Simulation summary

Compound & Symmetry & System & Functional & Result \\
\hline
Hf2Sn & Cmmm & - & HSE06 & lowest zone-centre optic mode frequency (negative when imaginary) 88.82 cm⁻¹ \\
As2Se3 & P-3m1 & +0.8% biaxial strain in the (0001) plane & r2SCAN+D3(BJ) & lowest zone-centre optic mode frequency (negative when imaginary) 22.77 cm⁻¹ \\
AlKTe2 & C2 & on the lattice of KAlSe2 & PBEsol & lowest zone-centre optic mode frequency (negative when imaginary) 29.20 cm⁻¹; average high-frequency dielectric constant 5.481; orientationally averaged refractive index in the long-wavelength limit 2.341 \\
MoNb4Ta & Cmmm & +2% uniaxial strain along [100] & r²SCAN & lowest zone-centre optic mode frequency (negative when imaginary) 115.2 cm⁻¹ \\
Ga2AlP2Sb & I-4m2 & - & r²SCAN & lowest zone-centre optic mode frequency (negative when imaginary) 74.99 cm⁻¹; Tr(κ_L)/3 at 300 K 22.82 W/mK; κ_L perpendicular to c at 300 K 26.11 W/mK; average κ_L at 300 K (isotopically pure) 23.26 W/mK \\
CoNiZnZr & F-43m & +1% uniaxial strain along [111] & HSE06 & lowest zone-centre optic mode frequency (negative when imaginary) 158.7 cm⁻¹ \\
C4Ta2VW & Pmm2 & - & SevenNet-l3i5 (machine-learned potential) & lowest zone-centre optic mode frequency (negative when imaginary) 98.19 cm⁻¹ \\
NbMo3S2Se6 & P3m1 & - & r2SCAN+D3(BJ) & lowest zone-centre optic mode frequency (negative when imaginary) 17.02 cm⁻¹ \\
TiV2 & I4/mmm & - & HSE06 & lowest zone-centre optic mode frequency (negative when imaginary) 162.5 cm⁻¹ \\
AgHS & Aem2 & -1.5% biaxial strain in the (100) plane & PET-OMat-S+D3(BJ) (machine-learned potential) & lowest zone-centre optic mode frequency (negative when imaginary) 39.38 cm⁻¹ \\
Pt5Zn & P4/mmm & - & PBEsol & lowest zone-centre optic mode frequency (negative when imaginary) 48.81 cm⁻¹; phonon-limited basal-plane resistivity at 300 K 12.95 μΩ-cm; phonon-induced electrical resistivity in the c direction at 300 K 26.06 μΩ-cm; λ_ep 0.566; electron mean free path at 300 K 5.652 nm \\
Al2LaSi2 & P-3m1 & +2% biaxial strain in the (0001) plane & PET-MAD-S 1.6 (machine-learned potential) & lowest zone-centre optic mode frequency (negative when imaginary) 120.3 cm⁻¹ \\
ordered Ge0.75Si0.25 & Pmma & - & rVV10 & lowest zone-centre optic mode frequency (negative when imaginary) 67.49 cm⁻¹ \\
L12 NbRh3 & - & - & HSE12 & lowest zone-centre optic mode frequency (negative when imaginary) 151.2 cm⁻¹ \\
ordered Sr1.5Ca0.5Zn & P4/mmm & - & SevenNet-0 (machine-learned potential) & lowest zone-centre optic mode frequency (negative when imaginary) 36.87 cm⁻¹ \\
Ba2PdLi & R3m & - & PBEsol & lowest zone-centre optic mode frequency (negative when imaginary) 46.17 cm⁻¹ \\